| formula | system | method | remark | density of states at the Fermi level in cation plane 13 [per eV per cation] | density of states at the Fermi level in cation plane 14 [per eV per cation] | density of states at the Fermi level in cation plane 15 [per eV per cation] | density of states at the Fermi level in cation plane 16 [per eV per cation] | density of states at the Fermi level in cation plane 17 [per eV per cation] |
|---|---|---|---|---|---|---|---|---|
| T-phase (P4mm) PbTiO3 (001) layer between two grounded Fe (001) contacts | 17 cation planes terminated by TiO2, bcc Fe strained to the film's in-plane lattice, abrupt single-domain, planes counted from the interface the polarization points away from | r2SCAN+rVV10 | not checked against measurements | 0.35 | 0.0032 | 0.28 | 0.015 | 0.20 |